Ca2Pt2Zn in Immm by HSE06 → atomic volume 21 Å³ per atom
intermetallic Ni2CoCuIn2 in P3m1 by MACE-MPA-0 (machine-learned potential) → formation energy per atom 0.0 eV atom⁻¹
TiMnSe4 (titanium manganese selenide) in C2/m by rVV10 → DOS within ~0.2 eV of E_F 0.402 states/eV per atom, spin polarization P close to the Fermi level -8.06 %, arithmetic mean of the Voigt and Reuss shear moduli 18.33 GPa, modulus of elasticity (Hill average) 46.65 GPa, largest single-site spin moment (m_max) 2.859 μ_B, Poisson's ratio (Hill) 0.273
MgMnBr6 (magnesium manganese bromide) in P312 by GW (G₀W₀@r2SCAN) → theoretical bandgap 1.4 eV
BiAsTe3 in P2_1/m by HSE06 → theoretical bandgap 0.9 eV
dicopper tin trisulfide in Cc by HSE06 → theoretical bandgap 0.6 eV
Ga2SSeTe in Cm by HSE06 → elastic-constant Debye temperature T_D 221.2 K
Si5Se6 in C2/m by WC → theoretical bandgap 0.0 eV
Fe2PdPtTe8 in C2/m, +2% biaxial strain in the (001) plane by optB86b-vdW → net spin moment 0.1 μB per atom
intermetallic ErLi2Au3 in P4/mmm by PBEsol+SOC (remark: not the ground state; doubtful) → DOS within ~0.2 eV of E_F 1.699 states/eV per atom
Hf2TlN (hafnium thallium nitride) in R3m by MACE-MPA-0 (machine-learned potential) → bulk modulus 130 GPa
Nb3S2Te4 in P3m1 by rev-vdW-DF2 → atomic volume 24 Å³ per atom
CsRbCu2H4 (cesium rubidium copper hydride) in F-43m by r²SCAN → electron effective mass 0.24 m_0
BaCdO2 (barium cadmium oxide) in P4/nmm by HSE06 → theoretical bandgap 2.3 eV
Ga2TeSe in P3m1 by sX-LDA → electron effective mass 0.12 m_0
cesium diuranate in C2/m, +1.5% biaxial strain in the (001) plane by vdW-DF2 → atomic volume 22 Å³ per atom
Co3PtNi2 in P3m1 by EAM (force field) → atomic volume 12 Å³ per atom
VPdS2 (vanadium palladium sulfide) in P-6m2 by PBEsol → DOS within ~0.2 eV of E_F 0.539 states/eV per atom, Fermi-surface average of v_F 3.184 10⁵ m/s, arithmetic mean of the Voigt and Reuss shear moduli 60.88 GPa, modulus of elasticity (Hill average) 158.1 GPa, stiffness matrix element C11 185.9 GPa, stiffness matrix element C12 59.06 GPa
powellite (calcium molybdate) by SCAN (remark: doubtful) → orientationally averaged effective hole mass (harmonic average) 2.128 m_0
UFeS3 (uranium iron sulfide) in Cmcm by LDA → net spin moment 0.4 μB per atom
Cs2CuBrCl6 in I4/mmm by PET-OMAD-S (machine-learned potential) → arithmetic mean of the Voigt and Reuss shear moduli 6.56 GPa, modulus of elasticity (Hill average) 17.14 GPa, stiffness matrix element C11 27.62 GPa, stiffness matrix element C12 21.32 GPa, stiffness matrix element C13 1.03 GPa, stiffness matrix element C33 32.66 GPa
C6H4S4 in P-1, at 1.5 GPa by HSE06+D3(BJ) → theoretical direct band gap 2.457 eV, orientationally averaged effective hole mass (harmonic average) 1.880 m_0
rhombohedral Lu6MoO12 in R-3, -3% uniaxial strain along [0001] by PBEsol (remark: doubtful) → electron effective mass 3.73 m_0
TiO3 (titanium oxide) in Cmcm by GFN1-xTB (tight binding) → lowest Γ-point phonon frequency excluding acoustic modes (imaginary reported as negative) 152.5 1/cm
GeSb3 in R-3m by SCAN+rVV10 → DOS within ~0.2 eV of E_F 0.440 states/eV per atom
V2OF5 in C2 by r²SCAN → unit cell dimension a 8.707 Å, length of lattice vector b 5.149 Å, lattice parameter c 5.314 Å, ρ 3.572 g/cm3, nearest-neighbor distance averaged over all atoms 1.867 Å, β angle of the conventional unit cell 123.8 deg
Ge2BiSc3Te8 in Pm by r2SCAN+rVV10 → distance from tellurium to the closest atom in its first coordination shell 2.795 Å, longest Te–neighbour distance in the first coordination sphere 3.362 Å
Mo2GaC in R-3m by PBEsol+SOC (remark: doubtful: it includes the strain energy of another functional's geometry) → formation energy per atom -0.1 eV atom⁻¹
Na2LaYSe4 (sodium lanthanum yttrium selenide) in P2/m by HSE06 → theoretical direct band gap 2.839 eV
intermetallic W4Ru3Co in I4/mmm by PBEsol+DMFT → highest long-lived on-site d-electron moment in the paramagnetic (PM) phase 0.205 μ_B, largest instantaneous d-shell moment m_inst 1.531 μ_B, quasiparticle mass renormalization 1.145
InAl2As3 (indium aluminum arsenide) in Cm, Cm order by MACE-MPA-0+D3(BJ) (machine-learned potential) → bulk modulus 76 GPa
HfZrMo4O16 (hafnium zirconium molybdenum oxide) in C2 by PBEsol → atomic volume 13 Å³ per atom